Au3TaSe4 in P-42m, tetragonal
functional: r²SCAN
density: 9.128 g/cm³
mean distance to the nearest neighbour: 2.550 Å

Bi2InS4I in C2/m, monoclinic, +1.5% biaxial strain in the (001) plane
functional: GGA-PBEsol
remark: doubtful
hole mass (harmonic mean over directions): 0.786 m_e

Mg2Cd3ZnO6 in P2/m, monoclinic, -1% uniaxial strain along [010]
functional: PBE0@PBE
calculated smallest direct gap: 2.825 eV

TiMoNi4Ag2 in P-4m2, tetragonal
functional: r²SCAN
magnetic moment: 0.52 μB per atom

GePtS3Se in Pm, monoclinic
functional: GGA-PBEsol
electron effective mass: 0.54 electron masses

V4GaPb in P4/mmm, tetragonal
functional: PET-MAD-S 1.6 (machine-learned potential)
remark: without LO-TO splitting
highest zone-center phonon: 317 cm⁻¹

Sc3GaAl4N8 in Cm, monoclinic, +1% biaxial strain in the (010) plane
functional: HSE
volume: 12.0 Å³ per atom

Cu3In2 in C2/m, monoclinic
functional: r²SCAN
density: 8.692 g/cm³
mean distance to the nearest neighbour: 2.577 Å
lattice constant a: 9.552 Å
lattice constant b: 3.080 Å
lattice constant c: 11.15 Å
β of the conventional cell: 101.7 °

Mn5B6 in Cmmm, orthorhombic, spins ferromagnetic
functional: r²SCAN+rVV10
remark: doubtful: it includes the strain energy of another functional's geometry
formation energy: -0.44 eV per atom

CaLaLiIn in F-43m, cubic
functional: HSE
density of states within about 0.4 eV of the Fermi level: 0.474 states/eV per atom

Pd2FeCo in Imm2, orthorhombic
functional: DFT-LDA
remark: without LO-TO splitting
highest zone-center phonon: 298 cm⁻¹

Ir3Fe3Cu2 in Cmmm, -2.4% biaxial strain in the (001) plane
functional: GGA-PBEsol
volume: 12.2 Å³ per atom

Mg5SnS4Te2 in P3m1, trigonal
functional: TASK
electron effective mass: 1.08 electron masses

D0a MoNi3, -2.4% biaxial strain in the (010) plane
functional: PBEsol+DMFT
largest lasting moment of a d shell in the paramagnet: 0.172 μB
largest instantaneous moment of a d shell: 1.788 μB
mass enhancement of the quasiparticles: 1.333

Ni3AuSn2Sb in Cm, monoclinic, +3% biaxial strain in the (001) plane
functional: r²SCAN
volume: 17.9 Å³ per atom

MgCd3Te4 in I-42m, +0.75% biaxial strain in the (110) plane
functional: GGA-PBEsol
volume: 34.3 Å³ per atom